Computed values

| Compound | Space group | Method | Result |
|---|---|---|---|
| titanium arsenide | #194 | r2SCAN meta-GGA | electron-phonon resistivity at room temperature along the direction of highest conductivity 33.17 uOhm cm; resistivity anisotropy ρ$_{max}$/ρ$_{min}$ 1.39; phonon-limited resistivity at 77 K from the Ziman formula (r2SCAN) 3.95 uOhm cm; temperature coefficient of the phonon-limited resistivity at room temperature in r2SCAN 0.39 % per K; τ$_{Drude}$ (300 K, r2SCAN) 20.1 fs; intraband plasma energy at the r2SCAN level 2.58 eV |
| ZnZr$_4$Hf$_3$ | #187 | DFT (PBEsol) | electron-phonon resistivity at room temperature along the direction of highest conductivity 134.88 uOhm cm; resistivity anisotropy ρ$_{max}$/ρ$_{min}$ 1.04; Ziman resistivity ρ$_e$-ph at T = 77 K 25.81 uOhm cm; temperature coefficient of the phonon-limited resistivity at room temperature 0.35 % per K; Drude transport lifetime τ$_{tr}$ at room temperature 5.3 fs; plasma frequency (PBEsol) 2.60 eV |
| fcc scandium dihydride | - | r2SCAN meta-GGA | electron-phonon resistivity at room temperature along the direction of highest conductivity 14.77 uOhm cm; resistivity anisotropy ρ$_{max}$/ρ$_{min}$ 1.00; phonon-limited resistivity at 77 K from the Ziman formula (r2SCAN) 1.08 uOhm cm; temperature coefficient of the phonon-limited resistivity at room temperature in r2SCAN 0.44 % per K; τ$_{Drude}$ (300 K, r2SCAN) 14.2 fs; intraband plasma energy at the r2SCAN level 4.84 eV |
| InPd$_2$Li | #139 | DFT (PBEsol) | electron-phonon resistivity at room temperature along the direction of highest conductivity 2.85 uOhm cm; resistivity anisotropy ρ$_{max}$/ρ$_{min}$ 2.13; resistivity of a square wire of width 8 nm at room temperature 10.7 uOhm cm |